DFT results

formula & symmetry & case & functional & result \\
\hline
triclinic Ge1 N1 O7 Si1 U2 & P1 & far pair & HSE06 & calculated electronic gap between occupied and empty levels 1.214 eV; total spin magnetic moment of the cell 6 μ_B; highest spin magnetic moment among all atomic sites 1.543 μ_B \\
tetragonal Sb1 Y2(100) slab & P4/nmm & 11.0 Å film & LDA & work function 3.53 eV \\
triclinic Bi4 Mg1 O8 & P1 & As atom occupying a Bi lattice site (AsBi) (site 3 of 4), 1 in 8 & PET-MAD-S 1.6 (machine-learned potential) & substitution energy -2.40 eV \\
monoclinic Mo1 S8 W3 & Pm & two-dimensional structure, 1 layer & r2SCAN+rVV10 & electron affinity 4.10 eV \\
Ge1 Si5 W3 & - & (110) slab, about 9 Å thick, with Sn for the outermost Ge & PBEsol & work function 4.36 eV \\
tetragonal Ag1 Cd2 S4 Tl1 & I-42m & Cl atom occupying a S lattice site (ClS), 1 in 16 & r2SCAN & a 5.928 Å; lattice parameter c 11.83 Å; mean dopant–neighbour distance over the 4 closest atoms 2.813 Å; relative change in volume per atom 1.698 % \\
ScSe2 & - & neutral Se vacancy (4-fold site) in a sheet, 36-atom cell & vdW-DF3-opt2 & ionization energy 6.06 eV \\
tetragonal Ag1 Zn1 Zr4(110) slab & P4/mmm & 6.9 Å film & r2SCAN+D3(BJ)-ATM & N(E) within ~0.2 eV of E$_F$ 1.212 states/eV per atom \\
monoclinic Ag1 F2 Na1(100) slab & C2/m & 10.9 Å film & LDA & electron affinity 4.26 eV \\
Na2LiPSe4 & I-4 & (100) surface, 3.6 Å film & HISS & calculated energy gap 3.39 eV \\
V2PdAuS4 & P-3m1 & - & r2SCAN+rVV10 & N(E) within ~0.4 eV of E$_F$ 0.390 states/eV per atom \\
Y5Rh2Pd & Fmmm & neutral Y-on-Rh antisite, 32-atom cell & HSEsol & N(E) within ~0.4 eV of E$_F$ 0.791 states/eV per atom \\
monoclinic Sn2 Sr1 Zn1(010) slab & P2$_1$/m & 11.3 Å film & WC & work function 3.71 eV \\
Nb2PtSi2 & P4/mbm & neutral Nb vacancy, 30-atom cell & rev-vdW-DF2 & N(E) within ~0.4 eV of E$_F$ 0.507 states/eV per atom \\
V5Cu & Cmmm & (010) surface, 6.0 Å film & HISS & calculated energy gap 0.00 eV \\
tetragonal Fe1 Mg1 Sc2(110) slab & P4/mmm & 6.6 Å film & MACE-MPA-0 (machine-learned potential) & γ$_{surf}$ 1.18 J/m^2 \\